Relaxed structures from a DFT study of these cases:
- pseudomorphic Nb on bare cubic TaN(100)
- Nb (Im-3m)

They can include metastable forms and reference structures, such as a clean host or a free molecule. Learned potentials proposed many of the starting structures, and made any amorphous part.

Whole layers (N3NbTa3, net moment 0.3 μB), relaxed in r2SCAN+rVV10 with the first 2 atoms held:
7
Lattice="3.1022 0 0 0 3.1022 0 0 0 26.5" pbc="T T F"
Ta 0 0 2
N 1.551 1.551 2
Ta 1.191 1.191 4.086
N 2.732 2.732 4.346
N 1.21 1.21 6.342
Ta 2.771 2.771 6.594
Nb 1.163 1.163 8.525

Whole layers (N3NbTa3, net moment 0.4 μB), relaxed in r2SCAN+rVV10 with the first 2 atoms held:
7
Lattice="3.1022 0 0 0 3.1022 0 0 0 26.5" pbc="T T F"
Ta 0 0 2
N 1.551 1.551 2
Ta 1.19 1.19 4.086
N 2.731 2.731 4.349
N 1.208 1.208 6.344
Ta 2.769 2.769 6.597
Nb 1.159 1.159 8.527

Whole layers (N3NbTa3), relaxed in r2SCAN+rVV10 with the first 2 atoms held:
7
Lattice="3.1022 0 0 0 3.1022 0 0 0 26.5" pbc="T T F"
Ta 0 0 2
N 1.551 1.551 2
N 0 3.101 4.024
Ta 1.552 1.55 4.294
Ta 3.1 3.1 6.382
N 1.555 1.55 7.119
Nb 0.006 1.549 8.671

Whole layers (N3NbTa3, net moment 0.2 μB), relaxed in r2SCAN+rVV10 with the first 2 atoms held:
7
Lattice="3.1022 0 0 0 3.1022 0 0 0 26.5" pbc="T T F"
Ta 0 0 2
N 1.551 1.551 2
Ta 1.555 1.555 4.115
N 0.004 0.004 4.235
N 1.555 1.555 6.325
Ta 0.004 0.004 6.532
Nb 1.555 1.555 8.473

Whole layers (N3NbTa3, net moment 0.4 μB), relaxed in r2SCAN+rVV10 with the first 2 atoms held:
7
Lattice="3.1022 0 0 0 3.1022 0 0 0 26.5" pbc="T T F"
Ta 0 0 2
N 1.551 1.551 2
Ta 1.912 1.912 4.086
N 0.371 0.371 4.347
N 1.894 1.894 6.343
Ta 0.332 0.332 6.595
Nb 1.942 1.942 8.526

Whole layers (N3NbTa3), relaxed in PBEsol with the first 2 atoms held:
7
Lattice="3.1022 0 0 0 3.1022 0 0 0 26.5" pbc="T T F"
Ta 0 0 2
N 1.551 1.551 2
Ta 1.551 1.551 4.123
N 0 0 4.188
N 1.552 1.552 6.322
Ta 0 0 6.441
Nb 1.552 1.552 8.415

Whole layers (N3NbTa3), relaxed in rev-vdW-DF2 with the first 2 atoms held:
7
Lattice="3.1022 0 0 0 3.1022 0 0 0 26.5" pbc="T T F"
Ta 0 0 2
N 1.551 1.551 2
Ta 1.553 1.553 4.138
N 0.002 0.002 4.228
N 1.554 1.554 6.362
Ta 0.003 0.003 6.518
Nb 1.554 1.554 8.495

Whole layers (N3NbTa3), relaxed in RPBE with the first 2 atoms held:
7
Lattice="3.1022 0 0 0 3.1022 0 0 0 26.5" pbc="T T F"
Ta 0 0 2
N 1.551 1.551 2
Ta 1.559 1.559 4.151
N 0.008 0.008 4.28
N 1.561 1.561 6.424
Ta 0.009 0.009 6.609
Nb 1.561 1.561 8.597

Whole layers (N3NbTa3), relaxed in RPBE with the first 2 atoms held:
7
Lattice="3.1022 0 0 0 3.1022 0 0 0 26.5" pbc="T T F"
Ta 0 0 2
N 1.551 1.551 2
Ta 1.905 1.905 4.245
N 0.355 0.355 4.809
N 1.899 1.899 6.758
Ta 0.344 0.344 6.991
Nb 1.914 1.914 9.004

Whole layers (N3Nb2Ta3, net moment 0.3 μB), relaxed in r2SCAN+rVV10 with the first 2 atoms held:
8
Lattice="3.1022 0 0 0 3.1022 0 0 0 26.5" pbc="T T F"
Ta 0 0 2
N 1.551 1.551 2
Ta 1.551 1.551 4.119
N 0 0 4.262
N 1.551 1.551 6.288
Ta 0 0 6.628
Nb 1.551 1.551 8.528
Nb 0.001 0.001 10.233

Whole layers (N3Nb2Ta3), relaxed in r2SCAN+rVV10 with the first 2 atoms held:
8
Lattice="3.1022 0 0 0 3.1022 0 0 0 26.5" pbc="T T F"
Ta 0 0 2
N 1.551 1.551 2
Ta 1.931 1.931 4.103
N 0.391 0.391 4.389
N 1.927 1.927 6.322
Ta 0.363 0.363 6.657
Nb 2.009 2.009 8.605
Nb 0.642 0.642 10.365

Whole layers (N3Nb2Ta3), relaxed in PBEsol with the first 2 atoms held:
8
Lattice="3.1022 0 0 0 3.1022 0 0 0 26.5" pbc="T T F"
Ta 0 0 2
N 1.551 1.551 2
Ta 1.551 1.551 4.12
N 0 0 4.224
N 1.551 1.551 6.28
Ta 0 0 6.542
Nb 1.552 1.552 8.47
Nb 0 0 10.141

Whole layers (N3Nb2Ta3), relaxed in rev-vdW-DF2 with the first 2 atoms held:
8
Lattice="3.1022 0 0 0 3.1022 0 0 0 26.5" pbc="T T F"
Ta 0 0 2
N 1.551 1.551 2
Ta 1.551 1.551 4.139
N 0 0 4.267
N 1.551 1.551 6.323
Ta 0 0 6.616
Nb 1.549 1.549 8.553
Nb 3.098 3.098 10.267

Whole layers (N3Nb2Ta3), relaxed in RPBE with the first 2 atoms held:
8
Lattice="3.1022 0 0 0 3.1022 0 0 0 26.5" pbc="T T F"
Ta 0 0 2
N 1.551 1.551 2
Ta 1.561 1.561 4.154
N 0.006 0.006 4.324
N 1.551 1.551 6.4
Ta 3.098 3.098 6.694
Nb 1.607 1.607 8.708
Nb 0.243 0.243 10.54

Whole layers (N3Nb2Ta3), relaxed in RPBE with the first 2 atoms held:
8
Lattice="3.1022 0 0 0 3.1022 0 0 0 26.5" pbc="T T F"
Ta 0 0 2
N 1.551 1.551 2
Ta 1.935 1.935 4.267
N 0.393 0.393 4.77
N 1.938 1.938 6.634
Ta 0.377 0.377 6.968
Nb 2.005 2.005 9.016
Nb 0.696 0.696 10.843

Whole layers (N3Nb3Ta3), relaxed in r2SCAN+rVV10 with the first 2 atoms held:
9
Lattice="3.1022 0 0 0 3.1022 0 0 0 26.5" pbc="T T F"
Ta 0 0 2
N 1.551 1.551 2
Ta 1.173 1.173 4.104
N 2.712 2.712 4.379
N 1.179 1.179 6.333
Ta 2.739 2.739 6.665
Nb 1.162 1.162 8.607
Nb 2.692 2.692 10.293
Nb 1.113 1.113 11.93

Whole layers (N3Nb3Ta3, net moment 0.3 μB), relaxed in r2SCAN+rVV10 with the first 2 atoms held:
9
Lattice="3.1022 0 0 0 3.1022 0 0 0 26.5" pbc="T T F"
Ta 0 0 2
N 1.551 1.551 2
Ta 1.542 1.542 4.12
N 3.093 3.093 4.254
N 1.543 1.543 6.308
Ta 3.094 3.094 6.63
Nb 1.542 1.542 8.553
Nb 3.093 3.093 10.247
Nb 1.541 1.541 11.903

Whole layers (N3Nb3Ta3), relaxed in r2SCAN+rVV10 with the first 2 atoms held:
9
Lattice="3.1022 0 0 0 3.1022 0 0 0 26.5" pbc="T T F"
Ta 0 0 2
N 1.551 1.551 2
Ta 1.927 1.927 4.103
N 0.389 0.389 4.375
N 1.921 1.921 6.331
Ta 0.361 0.361 6.662
Nb 1.936 1.936 8.604
Nb 0.404 0.404 10.29
Nb 1.979 1.979 11.926

Whole layers (N3Nb3Ta3), relaxed in PBEsol with the first 2 atoms held:
9
Lattice="3.1022 0 0 0 3.1022 0 0 0 26.5" pbc="T T F"
Ta 0 0 2
N 1.551 1.551 2
Ta 1.548 1.548 4.124
N 3.098 3.098 4.215
N 1.546 1.546 6.302
Ta 3.097 3.097 6.535
Nb 1.545 1.545 8.497
Nb 3.097 3.097 10.165
Nb 1.547 1.547 11.766

Whole layers (N3Nb3Ta3), relaxed in rev-vdW-DF2 with the first 2 atoms held:
9
Lattice="3.1022 0 0 0 3.1022 0 0 0 26.5" pbc="T T F"
Ta 0 0 2
N 1.551 1.551 2
Ta 1.548 1.548 4.141
N 3.099 3.099 4.258
N 1.547 1.547 6.342
Ta 3.098 3.098 6.619
Nb 1.548 1.548 8.576
Nb 3.099 3.099 10.274
Nb 1.548 1.548 11.922

Whole layers (N3Nb3Ta3), relaxed in RPBE with the first 2 atoms held:
9
Lattice="3.1022 0 0 0 3.1022 0 0 0 26.5" pbc="T T F"
Ta 0 0 2
N 1.551 1.551 2
Ta 1.551 1.551 4.158
N 0 0 4.305
N 1.551 1.551 6.4
Ta 0 0 6.715
Nb 1.551 1.551 8.685
Nb 0 0 10.429
Nb 1.551 1.551 12.126

Whole layers (N3Nb3Ta3), relaxed in RPBE with the first 2 atoms held:
9
Lattice="3.1022 0 0 0 3.1022 0 0 0 26.5" pbc="T T F"
Ta 0 0 2
N 1.551 1.551 2
Ta 1.93 1.93 4.259
N 0.393 0.393 4.746
N 1.94 1.94 6.623
Ta 0.384 0.384 6.967
Nb 1.948 1.948 8.97
Nb 0.41 0.41 10.703
Nb 1.98 1.98 12.38
